Simulation summary

crystal; symmetry; case; method; remark; result
amorphous Al2O3 with 7.2 OH/nm²; -; reaction O-H* + BuCN → O-(BuCN·H)* (BuCN = pentanenitrile), supercell area of 1.11 nm²; r²SCAN+rVV10; "not checked against measurements; one patch of a glass that a learned potential made; the slab has a lower form"; reaction energy (from the separated reactants to the adsorbed products) -0.70 eV
decomposition of surface-bound CH3CH(CH3)OH to surface-bound CH3CH(CH2)OH and hydrogen adatom on W(110); -; -; r²SCAN+rVV10//rev-vdW-DF2; not checked against measurements; reaction energy (each species adsorbed separately) -0.76 eV
hydroxylated m-ZrO2(-111) surface at a bridging OH coverage of 4.5 nm⁻²; -; "band of the bend of OH bonded to two Zr (the lower in wavenumber of 2 such; 3 modes per cell), simulation cell of 1.3 nm²"; PBEsol; "not checked against measurements; rough, from few k-points"; infrared intensity (per cell, summed over both in-plane directions) 340 km/mol
gas-phase ligand exchange between WOF4 and SiH2Cl2 to form WOClF3 and SiH2ClF; -; -; transition-state theory with Eckart tunneling on PBE0-D3(BJ)//ωB97X-D3(BJ); "not checked against measurements; part of the path wasn't followed, so the barrier may be higher"; "log10 of the rate constant in cm³ molecule⁻¹ s⁻¹ (100 °C, high-pressure limit) -22.4; log10 of the rate constant in cm³ molecule⁻¹ s⁻¹ (200 °C, high-pressure limit) -20.7; log10 of the rate constant in cm³ molecule⁻¹ s⁻¹ (300 °C, high-pressure limit) -19.6; log10 of the rate constant in cm³ molecule⁻¹ s⁻¹ (400 °C, high-pressure limit) -18.8"
gaseous SiEt; -; name: ethylsilicon; PBE0-D3(BJ)//ωB97X-D3(BJ); not checked against measurements; "vertical ionization energy 7.10 eV; adiabatic ionization energy 6.81 eV; vertical electron affinity 0.89 eV; anion vertical detachment energy 1.02 eV"
an isolated pair of neutral V and Se atoms; -; lowest electronic state found, classical scattering by the repulsive part of the potential, by centre-of-mass energy; scalar-relativistic PBE0; not checked against measurements; "momentum-transfer cross section (at 100 eV) 3.85 Å²; momentum-transfer cross section (at 300 eV) 2.36 Å²; momentum-transfer cross section (at 1000 eV) 1.19 Å²; momentum-transfer cross section (at 3000 eV) 0.592 Å²"
reaction O2* → 2 O* on Al-terminated RuAl(100) precovered with 16.7 O per nm²; -; A = 1.07 nm²; RPBE//rev-vdW-DF2; "the layer has a lower arrangement that the search missed; the barrier may be too high, as the path starts above the reactants' lowest state; the surface itself rearranges; counts from the reactant's rearranged layer; the top may be too high, as its layer is in a higher form than the reactant's; no saddle was found on the path; the clean surface's value is doubtful"; energy of the proposed path's top less that on the clean surface, both relative to the gas 1.67 eV
gaseous [CuCl]2; -; name: copper monochloride dimer; ωB97M-V//ωB97X-D3(BJ); -; "Cu 3d share of the orbital emptied by vertical ionization 56 %; Cl 3p share of the orbital emptied by vertical ionization 41 %; root-mean-square radius of the orbital emptied by vertical ionization 1.8 Å"
non-crystalline InGaZnO4 formed by cooling at 3 kelvin per picosecond; -; "In atom (neighbours O at 2.03, 2.04, 2.13, 2.34 and 2.54 Å; nearest metal Zn at 3.28 Å; 2.59 Å from the defect) at an O vacancy (charge +1; the missing O was bonded to 1 In, 1 Ga and 2 Zn; nearest metals Ga at 1.8 Å, Zn at 2.1 Å, Zn at 2.5 Å, In at 2.6 Å and Ga at 3.5 Å)"; r²SCAN; "not checked against measurements; a learned potential made the glass; it may ionize in a larger cell; this method's Ga and In couplings were 30 to 70% too small in two measured radicals; the isotropic part lacks core polarization; this form is never the stable one in HSE06"; "isotropic ¹¹⁵In hyperfine coupling 114 MHz; principal ¹¹⁵In hyperfine value (smallest in size) 113 MHz; principal ¹¹⁵In hyperfine value (middle in size) 113 MHz; principal ¹¹⁵In hyperfine value (largest in size) 117 MHz"
dissociation of adsorbed cyclo[C(C(C)(CH3))CHCHC(CO)CHCH] into cyclo[C(C(C)(CH2))CHCHC(CO)CHCH]* and H* on Ru(10-11); -; -; harmonic transition-state theory on rev-vdW-DF2; this method missed its lab check on barriers; "log10 of the forward rate constant in s⁻¹ (200 °C) 7.2; log10 of the forward rate constant in s⁻¹ (300 °C) 8.2; log10 of the forward rate constant in s⁻¹ (400 °C) 8.9; log10 of the backward rate constant in s⁻¹ (300 °C, per site at unit coverages) 4.6"
trisilylamine adsorbed on bare Si(100), with buckled dimers (p(2×2)); -; coverage 0.85 per nm², reacted: split into Si3NH8 (on Si) and H (on Si), 1 Si-H bond opened; RPBE-D3//r²SCAN+rVV10; "the same calculation in r2SCAN+rVV10 missed its lab check; other products may be lower"; reactive adsorption energy from the gas (negative if exothermic) -2.32 eV
wz-AlN with a cation-site Gd concentration of 8.33%; -; (0001) epitaxial film, -2% biaxial strain, alloy modeled by one Al44Gd4N48 SQS; LDA; not checked against measurements; "static permittivity perpendicular to c (at fixed strain) 8.69; static permittivity along c (at fixed strain) 10.26"
short-circuited TiN(111)/Pca2_1-Hf0.5Zr0.5O2(001)/TiN(111) heterostructure with each electrode terminated by its Ti plane; -; 8 cation planes thick, ordered alloy, at -1% biaxial strain, rock-salt TiN strained to fit the film, abrupt single-domain model, polarization counted from cubic fluorite; LDA on r²SCAN+rVV10 geometries; the same calculation in HSE06 missed its lab check; "electron barrier (interface that the polarization points away from) 0.83 eV; electron barrier (interface that the polarization points toward) 0.75 eV; hole barrier (interface that the polarization points away from) 3.19 eV; hole barrier (interface that the polarization points toward) 3.27 eV"
organosilicate glass (SiCOH) with one methyl group to three Si (modelled as Si30C10O55H30); -; reaction Si-O + H2 → Si-H + H-O of one molecule with one Si-O bond, at one 1.61 Å bond picked as typical, with the attacked Si bonded to 4 O, and the leaving O to 2 Si at an angle of 142° to the bond; r²SCAN+rVV10; "this method missed its lab check on reaction energies; the glass is a bond-switching model"; "free energy of reaction (each gas at 1 bar, 25 °C) 1.86 eV; free energy of reaction (each gas at 1 bar, 400 °C) 2.31 eV; free energy of reaction (each gas at 1 bar, 900 °C) 2.91 eV"
Al; Fm-3m; O-O pair (interstitial O), 108-site supercell; r²SCAN; not checked against measurements; binding energy (of the most stable configuration found, positive if they attract) 0.322 eV
substrate-free HfO2 film with a thickness of 6 cation layers, cut parallel to the (111) plane of the polar Pca21 crystal; -; polar axis along c, clean surfaces; one-shot HSE06 on r²SCAN+rVV10 orbitals and geometries; "this method missed its lab check; the k-mesh can miss a band edge"; "ionisation energy (from the bulk band edge, polarization's positive face) 6.80 eV; ionisation energy (from the bulk band edge, polarization's negative face) 9.51 eV"